Relaxed structures from a DFT study of an O vacancy near the interface of amorphous Al2O3 on monolayer WSe2

They can include metastable forms and reference structures, such as a clean host or a free molecule. Learned potentials proposed many of the starting structures, and made any amorphous part.

A periodic cell (Al128H16O199Se64W32, charge +1, net moment 1 μB), relaxed in HSE06+D3(BJ):
439
Lattice="13.1978 11.4296 0 -13.1978 11.4296 0 0 0 19.3007" pbc="T T T"
Se 0.701 0.849 1.649
Se 2.338 3.7 1.627
Se -5.887 6.546 1.606
Se 3.996 6.54 1.591
Se 7.309 6.548 1.608
Se 0.682 6.559 1.641
Se -10.864 9.424 1.591
Se -7.551 9.425 1.579
Se -4.24 9.427 1.613
Se -0.959 9.434 1.631
Se 2.337 9.422 1.599
Se 5.647 9.425 1.585
Se 8.954 9.429 1.612
Se -9.204 12.288 1.605
Se -5.89 12.291 1.617
Se 3.994 12.281 1.61
Se 7.305 12.292 1.619
Se -7.548 15.127 1.624
Se 2.337 15.126 1.621
Se 5.651 15.125 1.623
Se 0.678 17.99 1.634
Se 3.997 17.969 1.585
Se -0.962 20.867 1.625
Se -4.254 3.718 1.664
Se -0.967 3.741 1.696
Se -2.6 6.58 1.67
Se -2.597 12.291 1.656
Se 0.705 12.267 1.657
Se 10.596 12.295 1.654
Se -4.253 15.146 1.66
Se -0.97 15.168 1.694
Se -2.602 18.013 1.667
W -9.204 8.454 3.221
W -5.911 8.463 3.239
W 3.997 8.454 3.23
W 7.289 8.464 3.243
W -7.553 11.327 3.25
W -2.614 2.763 3.319
W 0.706 2.761 3.305
W -4.258 5.621 3.303
W -0.959 5.631 3.327
W 2.357 5.604 3.269
W 5.647 5.611 3.263
W -2.604 8.484 3.294
W 0.698 8.478 3.271
W -10.838 11.321 3.263
W -4.262 11.324 3.28
W -0.948 11.325 3.301
W 2.363 11.318 3.272
W 5.646 11.328 3.255
W 8.935 11.325 3.28
W 12.249 11.329 3.295
W -9.207 14.183 3.277
W -5.904 14.183 3.292
W -2.613 14.191 3.318
W 0.705 14.188 3.302
W 3.991 14.182 3.274
W 7.293 14.184 3.293
W -4.258 17.05 3.3
W 2.355 17.034 3.261
W 5.646 17.04 3.26
W -0.96 17.061 3.323
W -2.604 19.917 3.291
W 0.696 19.909 3.264
Se 0.721 0.843 4.926
Se 2.36 3.713 4.948
Se -5.923 6.582 4.92
Se 0.724 6.574 4.926
Se 4.005 6.565 4.906
Se 7.279 6.581 4.922
Se -10.824 9.403 4.892
Se -7.575 9.41 4.876
Se -4.287 9.408 4.908
Se -0.943 9.424 4.943
Se 2.376 9.4 4.901
Se 5.628 9.411 4.884
Se 8.913 9.41 4.91
Se -9.192 12.271 4.919
Se -5.918 12.268 4.927
Se -2.617 12.268 4.946
Se 0.721 12.274 4.929
Se 4.009 12.274 4.924
Se 7.282 12.27 4.93
Se 10.581 12.269 4.945
Se -7.561 15.142 4.931
Se 2.358 15.144 4.941
Se 5.635 15.143 4.929
Se 0.724 18.006 4.918
Se 4.001 17.996 4.898
Se -0.942 20.856 4.937
Se -4.271 3.712 4.964
Se -0.948 3.711 4.97
Se -2.616 6.592 4.962
Se -4.271 15.142 4.961
Se -0.947 15.141 4.967
Se -2.615 18.022 4.957
H 1.375 7.439 7.039
H 1.382 18.875 7.034
H -11.477 11.105 7.104
H 1.716 11.106 7.092
H -3.65 6.231 7.435
H -3.669 17.676 7.435
H -5.761 8.539 7.715
O -0.849 12.035 7.694
O 12.346 12.032 7.697
H 7.433 8.493 7.773
O 6.955 9.333 7.832
O -6.243 9.374 7.797
O -3.489 10.284 7.764
O 9.704 10.28 7.774
O -11.717 10.534 7.837
O 1.479 10.532 7.825
O 1.396 2.255 7.941
O 1.393 13.679 7.924
O -3.76 16.872 7.944
O -3.744 5.432 7.951
O 1.309 7.598 7.992
Al -2.568 11.842 8.037
Al 10.627 11.839 8.047
O 1.316 19.025 7.988
O -6.33 6.122 8.145
O 4.203 7.484 8.121
O 4.216 18.934 8.107
O 6.842 6.116 8.167
O -4.096 12.571 8.218
O 9.102 12.571 8.232
O 6.614 11.871 8.305
O -6.142 14.819 8.315
O 7.074 14.82 8.322
O -1.187 17.456 8.344
O -1.54 3.248 8.367
O -1.178 6.018 8.354
O -1.067 8.983 8.358
Al -5.166 10.896 8.367
Al 8.029 10.883 8.377
O -6.579 11.901 8.357
O -8.925 13.356 8.411
O 4.289 13.361 8.388
O -1.541 14.682 8.361
O -1.066 20.412 8.362
Al -0.231 2.184 8.471
O 4.373 4.712 8.546
Al -7.889 8.935 8.486
Al 5.301 8.913 8.502
Al -0.23 13.618 8.463
O 4.395 16.159 8.516
O -8.976 10.304 8.619
O 4.222 10.292 8.613
Al -0.194 10.572 8.59
Al -0.197 22.004 8.599
Al -0.344 7.401 8.735
Al -7.832 14.713 8.705
Al 5.379 14.723 8.689
Al -0.339 18.83 8.731
Al -2.281 4.748 8.841
Al -5.259 4.961 8.82
Al -2.29 16.184 8.823
Al -5.271 16.384 8.816
Al 5.339 6.29 8.917
Al 5.361 17.734 8.881
Al 2.71 7.322 9.042
Al -8.154 11.842 9.001
Al 5.053 11.837 8.974
Al 2.725 18.753 9.033
Al -2.633 9.463 9.057
Al 10.564 9.457 9.064
Al -10.597 13.439 9.093
Al 2.617 13.442 9.059
Al -4.953 13.764 9.092
Al 8.263 13.772 9.112
Al -10.755 10.281 9.376
Al 2.447 10.281 9.361
O -3.901 15.136 9.527
O -3.885 3.707 9.553
O -1.845 11.042 9.645
O 11.347 11.038 9.65
O -7.278 8.016 9.816
O 5.88 7.981 9.844
O 2.289 5.844 9.875
O -3.419 8.211 9.894
O 2.313 17.273 9.862
O -3.438 19.64 9.893
O 0.723 10.091 10.028
O -10.501 11.906 10.03
O 2.703 11.911 10.004
O 0.717 21.524 10.039
O -4.817 10.466 10.096
O 8.36 10.471 10.111
O -0.052 1.732 10.241
Al 3.569 4.604 10.188
O 2.866 8.666 10.206
O -0.051 13.179 10.243
Al 3.609 16.037 10.173
O 2.868 20.094 10.204
O 2.476 14.618 10.408
O 2.469 3.175 10.455
O 0.101 7.419 10.483
O -7.895 14.767 10.533
O 5.275 14.807 10.514
O 0.112 18.849 10.475
O -5.45 13.166 10.644
O 7.722 13.16 10.638
O 4.914 17.34 10.635
O -5.604 5.019 10.663
O -2.554 5.5 10.67
O 4.885 5.863 10.672
O -8.119 12.049 10.746
O 5.092 12.046 10.717
O -5.616 16.43 10.67
O -2.568 16.926 10.656
Al 0.987 5.967 11.129
Al -4.664 8.945 11.113
Al 8.526 8.952 11.125
Al -1.247 12.146 11.145
Al 11.934 12.149 11.141
Al 1.008 17.406 11.114
Al -3.97 4.439 11.247
Al -3.977 15.855 11.226
O 0.059 4.439 11.294
Al -2.504 7.246 11.29
O 0.057 15.886 11.263
Al -2.521 18.673 11.286
Al -0.02 9.202 11.373
Al -4.633 11.698 11.415
Al 8.544 11.707 11.438
Al -0.033 20.63 11.373
Al 0.893 2.767 11.528
Al -7.461 7.648 11.486
Al 5.735 7.645 11.52
Al -7.05 13.234 11.508
Al 6.132 13.229 11.53
Al 0.927 14.239 11.464
Al 3.517 12.025 11.645
O 10.221 12.358 11.649
Al -7.188 16.144 11.579
Al 6.015 16.167 11.566
O -1.738 8.846 11.723
Al -9.695 12.028 11.674
O -2.961 12.336 11.659
O -1.75 20.271 11.709
O -4.118 7.446 11.981
Al 2.982 8.662 11.993
O -6.296 8.905 12.008
O 6.893 8.904 12.019
O -4.134 18.867 11.979
Al 2.967 20.072 11.994
O -2.774 14.89 12.146
O -2.766 3.476 12.179
Al -1.478 4.715 12.194
O -0.566 10.825 12.233
Al -1.488 16.14 12.159
O -0.599 22.255 12.245
O -9.626 10.343 12.398
O 3.598 10.345 12.386
O 1.988 6.207 12.498
O 1.305 8.861 12.544
O -4.128 10.077 12.485
O 9.062 10.079 12.486
O -6.14 11.815 12.509
O 7.049 11.85 12.542
O -11.36 12.445 12.543
O 1.866 12.43 12.523
O 2.016 17.65 12.477
O 1.29 20.292 12.543
O -0.661 1.84 12.648
O -6.774 6.346 12.626
O 6.413 6.325 12.644
O -8.824 7.789 12.62
O 4.36 7.77 12.635
O -6.623 14.681 12.649
O 6.587 14.705 12.625
O -1.54 6.469 12.67
O -0.677 13.254 12.674
O -1.546 17.884 12.656
O -8.915 13.288 12.844
O 4.302 13.307 12.773
Al -2.362 9.998 13.05
O 1.793 14.883 13.026
O 4.501 16.189 13
O 1.801 3.45 13.109
O 4.485 4.725 13.09
O -4.477 5.096 13.114
Al -5.117 6.731 13.141
Al 10.826 10.01 13.051
O -4.48 16.515 13.119
Al -2.607 13.35 13.205
Al 10.578 13.349 13.216
Al -5.121 18.154 13.152
Al 0.329 11.928 13.449
Al 0.284 0.496 13.471
Al -5.806 9.639 13.572
Al 7.367 9.646 13.592
Al 2.605 5.127 13.715
O -4.465 13.611 13.742
Al 2.632 16.534 13.683
Al 4.979 6.435 13.806
O 8.719 13.627 13.773
Al -5.272 15.165 13.849
O -1.006 15.668 13.814
Al 4.987 17.881 13.779
O -0.971 4.291 13.851
Al -10.479 13.372 13.9
Al 2.74 13.383 13.864
Al -8.001 14.595 13.945
Al 5.188 14.635 13.884
Al 7.926 15.185 13.865
O -2.374 11.499 14.035
O 10.78 11.521 14.027
Al -9.273 10.359 14.119
Al 3.949 10.37 14.113
Al -5.669 12.392 14.058
Al 7.496 12.427 14.121
Al -1.416 7.095 14.288
O -5.314 8.026 14.332
O 7.879 8.02 14.338
Al 1.176 8.979 14.278
Al 0.485 14.967 14.325
Al -1.398 18.515 14.269
Al 1.163 20.403 14.277
Al 0.481 3.549 14.406
O -2.243 8.72 14.383
O -2.224 20.134 14.357
O 5.575 9.943 14.598
O -7.648 9.981 14.63
O 0.506 10.564 14.689
O 0.465 21.971 14.697
O 3.546 6.201 14.843
O -10.338 9.089 14.831
O 2.873 9.106 14.831
O -5.266 10.86 14.779
O 7.911 10.871 14.777
O 3.349 11.886 14.835
O 0.976 13.303 14.834
O 6.54 15.741 14.831
O 3.559 17.615 14.811
O 0.904 1.85 14.871
O 0.188 7.671 14.937
O -9.927 11.855 14.854
O -6.975 13.203 14.94
O 6.138 13.243 14.904
O 3.661 14.628 14.914
O -6.628 15.686 14.872
O 0.203 19.074 14.922
O -2.221 2.326 14.984
O -2.298 13.735 15.028
O 1.399 16.329 14.995
O 1.439 4.878 15.081
O -9.486 14.508 15.052
Al -2.002 4.075 15.321
Al -1.967 15.5 15.322
O -7.358 6.944 15.426
O 5.853 6.901 15.445
O -2.122 5.97 15.464
O -2.056 17.397 15.476
Al -2.435 12.064 15.69
Al 10.586 12.078 15.703
O -3.785 4.195 15.918
O -3.725 15.652 15.927
Al -5.655 7.645 16.059
Al 7.583 7.647 16.076
Al -2.641 9.015 16.117
Al -2.639 20.389 16.091
O -0.4 15.033 16.219
O -0.392 3.614 16.262
Al 4.395 6.45 16.343
Al 4.394 17.863 16.315
Al -7.502 10.17 16.402
Al 5.771 10.151 16.368
O 8.938 12.641 16.402
O -3.797 7.771 16.527
O 9.902 10.478 16.512
O -3.277 10.6 16.527
Al 0.252 10.616 16.517
Al -5.016 10.832 16.538
Al 8.22 10.916 16.529
O 12.168 11.905 16.512
O -0.877 12.002 16.531
O -4.571 12.74 16.475
Al 6.618 16.146 16.526
Al -6.568 16.187 16.545
O -3.773 19.15 16.507
Al 0.131 21.968 16.52
Al 0.149 1.812 16.627
Al -10.197 8.947 16.645
Al 3.031 8.976 16.645
Al -10.143 11.907 16.596
Al 3.256 11.955 16.602
Al -6.375 13.157 16.587
Al 3.574 3.584 16.718
Al 0.868 4.852 16.747
Al -3.549 5.973 16.659
Al 6.098 13.208 16.674
Al 0.404 13.338 16.662
Al 3.621 14.901 16.667
Al 0.882 16.232 16.664
Al -3.509 17.392 16.663
Al 0.175 19.214 16.741
O -5.429 6.002 16.839
Al 0.157 7.852 16.756
O -6.051 9.231 16.789
O 7.179 9.222 16.802
O -1.051 9.143 16.87
O 4.082 10.39 16.934
O -5.399 17.438 16.854
O -1.06 20.48 16.872
O 4.857 4.812 16.994
O 1.344 9.185 16.986
O -9.202 10.405 16.961
Al 8.963 14.269 16.997
O 4.832 16.225 16.961
O 1.319 20.583 16.977
O -6.667 11.551 17.138
O 6.587 11.587 17.059
O -11.814 11.898 17.08
O 1.565 11.93 17.053
O 4.349 13.312 17.127
Al -4.117 14.356 17.052
O 7.152 14.557 17.229
O 3.756 7.631 17.348
O -5.933 14.687 17.333
O 1.989 14.967 17.252
O 3.769 19.049 17.33
O 0.314 6.314 17.45
O 0.426 17.687 17.439
O 2.071 3.802 17.472
O -2.739 5.509 18.144
O -2.988 2.886 18.218
H -1.839 5.836 18.225
O -2.839 14.26 18.209
O -2.711 16.895 18.15
H -1.832 17.256 18.283
O -0.491 2.128 18.381
H -1.482 2.361 18.353
H -2.81 3.843 18.387
O -0.281 13.605 18.404
H -1.271 13.778 18.372
H -2.656 15.215 18.4
H -0.065 2.791 18.934
H 0.115 14.27 18.976

A periodic cell (Al128H16O199Se64W32), relaxed in HSE06+D3(BJ):
439
Lattice="13.1978 11.4296 0 -13.1978 11.4296 0 0 0 19.3007" pbc="T T T"
Se 0.662 0.854 1.646
Se 2.295 3.711 1.618
Se -5.931 6.56 1.604
Se 0.637 6.572 1.632
Se 3.954 6.552 1.584
Se 7.267 6.56 1.603
Se -7.592 9.436 1.58
Se -4.284 9.439 1.609
Se -1.002 9.446 1.623
Se 2.295 9.434 1.592
Se 5.605 9.437 1.581
Se 8.913 9.439 1.608
Se -9.245 12.296 1.603
Se -5.933 12.302 1.613
Se -2.641 12.305 1.647
Se 0.663 12.283 1.646
Se 3.952 12.295 1.605
Se 7.263 12.303 1.614
Se 10.556 12.305 1.647
Se -7.589 15.138 1.619
Se 2.296 15.139 1.617
Se 5.609 15.137 1.619
Se 0.638 18.001 1.631
Se 3.955 17.981 1.584
Se -1.003 20.876 1.621
Se 2.295 20.863 1.59
Se -4.296 3.729 1.655
Se -1.01 3.75 1.686
Se -2.645 6.593 1.662
Se -4.296 15.159 1.654
Se -1.01 15.18 1.686
Se -2.645 18.023 1.66
W -9.244 8.466 3.223
W -5.951 8.476 3.239
W 3.954 8.466 3.224
W 7.247 8.476 3.239
W -7.593 11.339 3.25
W -2.655 2.774 3.311
W 0.663 2.771 3.297
W -4.3 5.632 3.297
W -1.002 5.642 3.318
W 2.313 5.616 3.261
W 5.604 5.622 3.258
W -2.646 8.497 3.288
W 0.655 8.489 3.263
W -10.878 11.33 3.263
W -4.302 11.337 3.276
W -0.99 11.338 3.291
W 2.319 11.33 3.265
W 5.604 11.339 3.251
W 8.895 11.337 3.276
W 12.207 11.338 3.291
W -9.249 14.194 3.27
W -5.946 14.195 3.287
W -2.655 14.203 3.311
W 0.663 14.2 3.297
W 3.949 14.194 3.271
W 7.252 14.195 3.288
W 2.313 17.045 3.26
W -4.3 17.061 3.296
W -1.002 17.072 3.317
W 5.604 17.051 3.258
W -2.646 19.926 3.287
W 0.655 19.919 3.262
Se 0.678 0.855 4.921
Se 2.316 3.725 4.939
Se -5.963 6.592 4.918
Se 0.679 6.586 4.919
Se 3.959 6.577 4.899
Se 7.235 6.592 4.918
Se -10.866 9.412 4.892
Se -7.613 9.422 4.879
Se -4.326 9.422 4.906
Se -0.984 9.437 4.935
Se 2.332 9.412 4.893
Se 5.585 9.422 4.88
Se 8.872 9.422 4.906
Se -9.233 12.285 4.917
Se -5.957 12.281 4.925
Se -2.656 12.281 4.94
Se 0.678 12.285 4.922
Se 3.965 12.285 4.919
Se 7.241 12.281 4.926
Se 10.542 12.281 4.939
Se -7.603 15.153 4.926
Se 2.316 15.155 4.939
Se 5.595 15.153 4.926
Se 0.679 18.016 4.917
Se 3.959 18.006 4.898
Se -0.984 20.867 4.934
Se -0.99 3.722 4.961
Se -2.657 6.603 4.954
Se -4.311 15.153 4.956
Se -0.99 15.153 4.96
Se 8.886 15.153 4.957
Se -2.657 18.033 4.953
H 1.398 7.485 7.043
H 1.394 18.905 7.039
H -11.488 11.155 7.119
H 1.712 11.162 7.126
H -3.651 6.239 7.443
H -3.652 17.67 7.441
O -0.853 12.036 7.695
O 12.344 12.038 7.694
H -5.756 8.51 7.758
H 7.443 8.515 7.756
O -6.233 9.351 7.81
O 6.964 9.354 7.81
O -3.485 10.281 7.777
O 9.712 10.286 7.776
O -11.718 10.547 7.827
O 1.482 10.549 7.829
O 1.401 2.242 7.922
O 1.403 13.668 7.924
O -3.743 16.864 7.947
O -3.742 5.435 7.952
O 1.327 7.609 7.999
O 1.326 19.036 7.994
O 4.22 7.5 8.115
Al -2.566 11.839 8.058
Al 10.631 11.842 8.058
O 4.221 18.928 8.113
O -6.329 6.124 8.157
O 6.866 6.119 8.151
O -4.091 12.573 8.231
O 9.106 12.577 8.233
O -1.175 6.032 8.349
O -6.577 11.879 8.32
O 6.619 11.882 8.322
O -6.125 14.818 8.323
O 7.074 14.822 8.329
O -1.177 17.464 8.346
O -1.527 3.261 8.363
O -1.057 8.985 8.362
Al -5.162 10.888 8.382
Al 8.035 10.892 8.382
O -8.909 13.365 8.395
O 4.289 13.366 8.401
O -1.524 14.692 8.361
O -1.057 20.417 8.362
Al -0.224 2.189 8.464
O 4.393 4.728 8.528
Al -7.885 8.931 8.493
Al 5.313 8.931 8.495
Al -0.223 13.617 8.464
O 4.395 16.158 8.531
O -8.972 10.303 8.604
O 4.227 10.304 8.61
Al -0.191 10.579 8.602
Al -0.192 22.01 8.601
Al -0.329 7.405 8.741
Al -7.819 14.724 8.702
Al 5.38 14.724 8.707
Al -0.329 18.836 8.739
Al -2.274 4.758 8.842
Al -5.255 4.961 8.828
Al -2.274 16.189 8.837
Al -5.256 16.388 8.822
Al 5.362 6.302 8.897
Al 5.363 17.732 8.899
Al 2.732 7.326 9.047
Al -8.143 11.844 8.982
Al 5.055 11.845 8.988
Al 2.732 18.754 9.042
Al -2.623 9.458 9.066
Al 10.573 9.461 9.066
Al -10.582 13.447 9.072
Al 2.616 13.446 9.077
Al -4.936 13.77 9.113
Al 8.263 13.773 9.118
Al -10.747 10.285 9.363
Al 2.452 10.286 9.367
O -3.884 15.137 9.544
O -3.883 3.709 9.552
O -1.839 11.039 9.652
O 11.357 11.042 9.652
O -7.285 8.012 9.829
O 5.917 8.008 9.827
O 2.314 5.845 9.87
O -3.42 8.213 9.901
O 2.315 17.275 9.869
O -3.425 19.643 9.895
O 0.73 10.089 10.034
O -10.487 11.912 10.008
O 2.711 11.912 10.014
O 0.73 21.522 10.033
O -4.822 10.474 10.113
O 8.374 10.477 10.112
O -0.044 1.734 10.231
Al 3.604 4.606 10.187
O 2.884 8.675 10.207
O -0.044 13.163 10.231
Al 3.606 16.037 10.191
O 2.881 20.103 10.201
O 2.475 3.185 10.425
O 2.474 14.616 10.427
O 0.121 7.419 10.483
O -7.914 14.8 10.523
O 5.283 14.801 10.528
O 0.123 18.849 10.481
O 4.913 5.9 10.647
O -5.462 13.159 10.644
O 7.735 13.16 10.647
O 4.915 17.332 10.649
O -5.603 5.015 10.67
O -2.554 5.504 10.665
O -8.099 12.047 10.725
O 5.098 12.05 10.73
O -5.603 16.443 10.664
O -2.557 16.933 10.66
Al 1.01 5.967 11.127
Al -4.657 8.956 11.131
Al 8.539 8.957 11.129
Al 1.012 17.397 11.126
Al -1.244 12.149 11.151
Al 11.951 12.152 11.15
Al -3.967 15.866 11.243
Al -3.967 4.44 11.25
O 0.062 4.446 11.271
Al -2.502 7.248 11.298
O 0.061 15.877 11.266
Al -2.505 18.679 11.292
Al -0.014 9.205 11.383
Al -4.638 11.706 11.447
Al 8.559 11.707 11.448
Al -0.016 20.634 11.379
Al 0.909 2.782 11.5
Al -7.448 7.655 11.502
Al 5.75 7.654 11.501
Al -7.054 13.227 11.536
Al 6.144 13.229 11.541
Al 0.906 14.215 11.5
Al -7.18 16.163 11.577
Al 6.017 16.165 11.583
O -1.732 8.847 11.722
Al -9.679 12.032 11.651
Al 3.519 12.032 11.659
O -2.959 12.351 11.658
O 10.237 12.355 11.658
O -1.735 20.278 11.714
O -4.116 7.447 11.988
Al 2.995 8.669 11.996
O -6.291 8.915 12.018
O 6.905 8.916 12.017
O -4.117 18.877 11.983
Al 2.992 20.095 11.99
O -2.762 3.473 12.171
Al -1.47 4.711 12.182
O -0.564 10.827 12.241
O -2.762 14.899 12.163
Al -1.473 16.141 12.175
O -0.57 22.257 12.241
O -9.598 10.352 12.387
O 3.604 10.353 12.395
O 2.016 6.197 12.49
O 1.316 8.86 12.544
O -4.12 10.083 12.493
O 9.078 10.084 12.489
O -6.136 11.849 12.548
O -11.333 12.436 12.525
O 1.869 12.431 12.534
O 2.019 17.622 12.49
O 1.314 20.288 12.54
O -0.648 1.837 12.641
O 6.434 6.346 12.63
O -6.764 6.35 12.635
O -8.82 7.787 12.623
O 4.38 7.785 12.622
O 7.062 11.851 12.551
O -0.644 13.266 12.641
O -6.6 14.701 12.629
O 6.597 14.701 12.636
O -1.529 6.46 12.664
O -1.53 17.891 12.657
O -8.894 13.307 12.781
O 4.305 13.307 12.791
O 4.515 4.752 13.019
O 4.518 16.185 13.016
O 1.801 3.447 13.059
O -4.469 5.098 13.12
Al -2.361 9.995 13.074
Al 10.838 10 13.068
O 1.796 14.876 13.057
O -4.466 16.526 13.112
Al -5.107 6.738 13.158
Al -2.604 13.345 13.219
Al 10.594 13.347 13.222
Al -5.106 18.164 13.152
Al 0.318 0.502 13.464
Al 0.32 11.93 13.466
Al 7.372 9.649 13.596
Al -5.822 9.652 13.596
Al 2.641 5.104 13.705
Al 2.64 16.526 13.708
O -0.968 4.276 13.835
Al 5.001 6.454 13.793
O -4.467 13.624 13.774
O 8.731 13.625 13.778
O -0.973 15.705 13.826
Al 4.997 17.885 13.793
Al -10.455 13.387 13.867
Al 2.741 13.386 13.877
Al -7.998 14.629 13.897
Al 5.196 14.631 13.901
Al -5.257 15.182 13.864
Al 7.939 15.183 13.87
O -2.383 11.504 14.044
O 10.81 11.509 14.042
Al -9.245 10.375 14.111
Al 3.953 10.383 14.122
Al -5.691 12.426 14.129
Al 7.51 12.425 14.132
Al -1.383 7.067 14.289
O -5.304 8.033 14.343
O 7.892 8.028 14.338
Al 1.189 8.97 14.28
Al -1.385 18.498 14.281
Al 1.188 20.4 14.276
Al 0.497 3.545 14.37
O -2.213 8.686 14.375
Al 0.491 14.974 14.365
O -2.213 20.119 14.368
O -7.616 9.968 14.599
O 5.583 9.965 14.602
O 0.503 10.546 14.692
O 0.5 21.975 14.688
O 0.941 1.852 14.837
O 3.574 6.189 14.819
O -10.311 9.105 14.824
O 2.889 9.105 14.825
O -5.271 10.873 14.784
O 7.93 10.868 14.781
O -9.866 11.886 14.832
O 3.335 11.89 14.849
O 0.944 13.286 14.842
O -6.636 15.731 14.836
O 6.557 15.731 14.842
O 3.574 17.614 14.824
O 0.223 7.644 14.929
O -7.062 13.235 14.901
O 6.145 13.235 14.914
O -9.517 14.603 14.947
O 3.667 14.629 14.937
O 0.22 19.075 14.926
O -2.204 2.318 14.983
O 1.432 4.891 15.03
O -2.204 13.744 14.975
O 1.418 16.328 15.026
Al -1.967 4.06 15.327
Al -1.973 15.487 15.317
O -7.344 6.95 15.432
O 5.856 6.942 15.432
O -2.079 5.946 15.479
O -2.08 17.376 15.469
Al -2.549 12.073 15.723
Al 10.643 12.074 15.722
O -3.762 4.18 15.924
O -3.758 15.608 15.92
Al -5.626 7.649 16.08
Al 7.574 7.637 16.074
Al -2.62 8.943 16.116
Al -2.622 20.373 16.107
O -0.356 3.601 16.245
O -0.374 15.033 16.237
Al 4.412 6.425 16.328
Al 4.414 17.868 16.328
Al -7.423 10.178 16.37
Al 5.78 10.156 16.376
O -4.214 12.628 16.408
O 8.973 12.628 16.405
O -3.779 7.707 16.516
O -3.266 10.471 16.528
O 9.934 10.472 16.526
Al 0.212 10.568 16.515
Al -4.953 10.925 16.531
Al 8.246 10.911 16.529
O -0.942 11.936 16.525
O 12.249 11.934 16.522
Al -6.553 16.131 16.533
Al 6.639 16.134 16.537
O -3.775 19.134 16.508
Al 0.202 21.994 16.509
Al 0.271 1.835 16.629
Al -10.154 8.976 16.637
Al 3.048 8.966 16.638
Al -9.986 11.98 16.596
Al 3.224 11.96 16.617
Al 0.277 13.27 16.634
Al 3.692 3.43 16.711
Al 0.945 4.804 16.709
Al -3.533 5.934 16.663
Al 0.208 7.8 16.75
Al -7.151 13.229 16.675
Al 6.096 13.2 16.684
Al 3.642 14.924 16.695
Al 0.91 16.246 16.701
Al -3.527 17.362 16.658
Al 0.201 19.235 16.745
O -6.017 9.238 16.806
O 7.188 9.22 16.804
O -5.42 5.986 16.858
O -1.026 9.062 16.875
O -9.124 10.413 16.932
O 4.081 10.396 16.937
O -5.412 17.411 16.854
O -1.031 20.497 16.869
O 4.878 4.797 16.975
O 1.361 9.169 16.978
Al -4.21 14.251 17.003
Al 8.985 14.252 17.003
O 4.869 16.233 16.974
O 1.356 20.599 16.975
O -6.608 11.615 17.059
O 6.608 11.586 17.066
O -11.687 11.929 17.05
O 1.521 11.936 17.057
O 4.345 13.308 17.139
O -6.02 14.538 17.228
O 7.17 14.538 17.235
O 3.77 7.613 17.331
O 3.769 19.055 17.331
O 2.11 3.65 17.357
O 0.424 6.266 17.445
O 2.068 15.099 17.354
O 0.396 17.703 17.447
O -2.707 16.917 18.148
O -2.961 2.863 18.221
O -2.716 5.483 18.153
H -1.813 5.802 18.222
O -2.958 14.297 18.221
H -1.803 17.234 18.211
H -1.394 2.355 18.347
H -1.392 13.794 18.346
O -0.405 2.149 18.384
H -2.783 3.818 18.392
O -0.402 13.588 18.384
H -2.779 15.253 18.389
H 0.002 2.831 18.928
H 0.006 14.274 18.923
